ZrNbFe2P2 (Pmn21) / r²SCAN / transverse sound velocity v_t of the polycrystalline aggregate 4.312 km s⁻¹ / Θ_D (elastic) 603.6 K
Hg₂MgSe₂S (#1) / r²SCAN / transverse sound velocity v_t of the polycrystalline aggregate 1.556 km s⁻¹ / Θ_D (elastic) 173.6 K
La₆C₂BiSb (#225) / r²SCAN / transverse sound velocity v_t of the polycrystalline aggregate 2.401 km s⁻¹ / Θ_D (elastic) 260.5 K
HgZn₃Se₂Te₂ (#8) / PET-OMAD-S (machine-learned potential) / transverse sound velocity v_t of the polycrystalline aggregate 1.829 km s⁻¹ / Θ_D (elastic) 204.5 K
CuMnBa₄Si₆ (#42) / SevenNet-0 (machine-learned potential) (remark: not the ground state) / transverse sound velocity v_t of the polycrystalline aggregate 2.122 km s⁻¹ / Θ_D (elastic) 238.9 K
BiBa₄Li₄Sb₃ (#107) / SevenNet-0 (machine-learned potential) / transverse sound velocity v_t of the polycrystalline aggregate 1.750 km s⁻¹ / Θ_D (elastic) 184.3 K